Computed values

crystal & system & method & remark & enthalpy relative to the separated reactants at 298 K [kJ mol⁻¹] \\
\hline
intermediate of the gas-phase addition Nb((CH3)3CN)(N(CH3)2)3 + BCl3 → Nb(BCl2NC(CH3)3)(N(CH3)2)3Cl & singlet spin state, old bonds retained alongside the new & r2SCAN-D4//ωB97X-D3(BJ) & not checked against measurements & -134.7 \\
the product complex of the gas-phase silylation IrCl3 + SiH2Cl2 → Ir(SiHCl2)Cl2 + HCl & triplet & PBE0-D3(BJ)//ωB97X-D3(BJ) & not checked against measurements; strong spin-orbit coupling is left out & -119.8 \\
the product complex of the gas-phase ligand exchange WO(CH3)3F + Al(CH3)3 → WO(CH3)4 + Al(CH3)2F & singlet & ωB97M-V//ωB97X-D3(BJ) & not checked against measurements & -137.5 \\
reactant complex of the gas-phase abstraction CuCl + GeH3 → Cu + GeH3Cl & S = 1/2 & PW6B95-D3(BJ)//ωB97X-D3(BJ) & not checked against measurements & -124.4 \\